Calculated properties

monoclinic FeNaRbBr4 in P21, monoclinic by r2SCAN+U+rVV10 -> hole mass (along a) 5.6 m_e, hole mass (along b) 9.8 m_e
monoclinic Sn2BaO3 in C2/m, monoclinic by r2SCAN+rVV10 -> hole mass (normal to the bc plane) 0.39 m_e, hole mass (along b) 1.4 m_e, hole mass (along c) 4.8 m_e
monoclinic CdHgCl4 in C2/m, monoclinic by r2SCAN+rVV10 -> hole mass (along b) 1.2 m_e, hole mass (at 13° from a) 2.0 m_e, hole mass (at 13° from the normal to the ab plane) 7.6 m_e
CsAg2PS4 in I222 by r2SCAN+rVV10 -> hole mass (along b) 0.51 m_e, hole mass (along c) 0.57 m_e, hole mass (along a) 0.57 m_e
C4H14I6N2Pb in P21/c by r2SCAN+rVV10 -> hole mass (along b) 0.57 m_e, hole mass (at 3° from c) 0.64 m_e, hole mass (at 3° from the normal to the bc plane) 2.0 m_e
Gd2GeCl2 in P-3m1 by r2SCAN+rVV10 -> hole mass (in the ab plane) 0.91 m_e, hole mass (along c) 22 m_e
tetragonal CuCa2F6 in P42/mnm, tetragonal by r2SCAN -> hole mass (in the ab plane) 26 m_e
orthorhombic HoCl2F in Immm, orthorhombic by r2SCAN+rVV10 -> hole mass (along a) 1.8 m_e, hole mass (along c) 2.0 m_e, hole mass (along b) 13 m_e
trigonal GaSrAtO6 in P-31c, trigonal by r2SCAN -> hole mass (in the ab plane) 11 m_e, hole mass (along c) 5.3 m_e
monoclinic UTbSe4 in C2/m, monoclinic by r2SCAN+rVV10 -> hole mass (at 5° from c) 0.54 m_e, hole mass (along b) 1.8 m_e, hole mass (at 5° from the normal to the bc plane) 2.9 m_e
tetragonal zinc indium telluride in I-4, tetragonal by r2SCAN+rVV10 -> hole mass (in the ab plane) 0.48 m_e, hole mass (along c) 0.57 m_e
Sr4SbS2 in Cmcm by r2SCAN+rVV10 -> hole mass (along c) 3.9 m_e, hole mass (along b) 8.2 m_e, hole mass (along a) 17 m_e